Computed values

[SCAN] Al6As5P (P31m): theoretical E_g^dir = 2.218 eV
[HSE06 hybrid DFT] marcasite-type OsP2(010) surface (#58), 8.8 Å film: electron affinity χ = 4.97 eV
[PBE+D3(BJ)] Mo2SSe3 (#10), freestanding sheet, 2 layers: electron affinity χ = 3.83 eV
[DFT (PBE)] TiNiSi (F-43m), (110) surface, 7.9 Å film: electron affinity χ = 3.96 eV
[DFT (PBEsol)] Mg3Zn2CdTe6 (#157): effective mass of electrons = 0.11 m₀
[optB88-vdW+U] HfTa2TiO8 (#35): atomic volume = 12.1 Å³/atom
[DFT (PBEsol)] CdZnO2 (#156): atomic volume = 13.8 Å³/atom
[DFT (PBEsol)] bcc Nb, substitutional tin impurity (SnNb), 1 in 32 (remark: doubtful: it includes the strain energy of another functional's geometry): energy of substitution = -0.85 eV
[optB88-vdW] Si2CGe (Pmn21), (100) surface, 10.0 Å film: ionization potential (IP) = 5.05 eV
[DFT (PBEsol)] ScAl3N4 (Cm), (010) surface, 8.0 Å film: electron affinity χ = 2.49 eV
[PBE+D3(BJ)] FeNbSe4 (#8), freestanding sheet, 2 layers (remark: doubtful): cleaving energy = 0.52 J m-2
[DFT (PBEsol)] Zn3CdTe4 (P-43m): ΔE_f = -0.38 eV/atom
[DFT (PBEsol)] AgCuSn, slab cut parallel to the (001) plane, about 13 Å thick: density of electronic states g(E) within roughly 0.2 eV on either side of the Fermi level = 0.454 states/eV per atom
[r2SCAN meta-GGA] InGa2Al3N6 (P1), neutral N vacancy (site 1 of 6), 24-atom cell (remark: doubtful): net μ_spin per cell = 0.374 μ_B, maximum site-projected spin moment = 0.094 μ_B
[DFT (PBEsol)] GaSc3O6 (#148), neutral scandium on the gallium site (ScGa), 40-atom cell: theoretical largest gap near E_F = 4.142 eV, theoretical E_LUMO − E_HOMO = 4.142 eV
[DFT (PBEsol)] Ti6CN5(100) surface (#12), 9.0 Å film: density of electronic states g(E) within roughly 0.2 eV on either side of the Fermi level = 0.410 states/eV per atom